[r2SCAN] Ag₁₄PtPd (space group Amm2, no. 38): average Bader charge of Pd = -0.17 e, average Bader charge of Pt = -0.48 e, average Bader charge of Ag = 0.05 e
[r²SCAN+U] CoLa₄O₈ (space group C2/c, no. 15): conduction-band effective mass = 3.00 m_0